| Formula | System | Method | Remark | Reaction threshold energy from thermochemistry at 0 K [eV] |
|---|---|---|---|---|
| the gas-phase dissociative electron attachment e⁻ + IrCp(CO)(PH3) → IrCp(PH3)⁻ + CO | - | B2GP-PLYP-D3(BJ)//ωB97X-D3(BJ) | not checked against measurements | 2.29 |
| the gas-phase dissociative ionization e⁻ + Al(OiPr) → Al⁺ + OiPr + 2 e⁻ | - | r2SCAN-D4//ωB97X-D3(BJ) | not checked against measurements | 11.04 |
| gas-phase dissociative ionization e⁻ + CF3OCF=CF2 → CF2CFO + CF3⁺ + 2 e⁻ | parent molecule: perfluoro(methyl vinyl ether) | CCSD(T)//ωB97X-D3(BJ) | - | 11.51 |
| reaction PF3(g) + e⁻ → PF2(g) + F⁻(g) | - | B2GP-PLYP-D3(BJ)//ωB97X-D3(BJ) | not checked against measurements | 2.17 |
| reaction CH3Br(g) + e⁻ → CH2Br(g) + H⁻(g) | - | PBE0-D3(BJ)//ωB97X-D3(BJ) | not checked against measurements | 3.53 |
| gas-phase ion-pair formation e⁻ + GeMe3I → GeMe3⁺ + I⁻ + e⁻ | - | CCSD(T)//ωB97X-D3(BJ) | not checked against measurements | 6.55 |
| gas-phase dissociative ionization e⁻ + SiMeI3 → SiI3 + CH3⁺ + 2 e⁻ | - | ωB97M-V//ωB97X-D3(BJ) | not checked against measurements | 13.43 |
| gas-phase dissociative ionization e⁻ + 2-C4F8 → CF3CFCCF3 + F⁺ + 2 e⁻ | parent molecule: (E)-octafluoro-2-butene | ωB97M-V//ωB97X-D3(BJ) | - | 22.55 |
| gas-phase dissociative ionization e⁻ + CoCp(CO)(PH3) → Co(CO)(PH3) + Cp⁺ + 2 e⁻ | - | ωB97M-V//ωB97X-D3(BJ) | not checked against measurements | 11.55 |
| the gas-phase dissociative ionization e⁻ + SnO2 → SnO⁺ + O + 2 e⁻ | - | PBE0-D3(BJ)//ωB97X-D3(BJ) | not checked against measurements | 11.78 |
| the gas-phase dissociative ionization e⁻ + NF2Br → NF2⁺ + Br + 2 e⁻ | - | CCSD(T)//ωB97X-D3(BJ) | not checked against measurements | 12.58 |
| gas-phase dissociative electron attachment e⁻ + SiMe2Br → SiMe2⁻ + Br | - | r2SCAN-D4//ωB97X-D3(BJ) | not checked against measurements | 2.79 |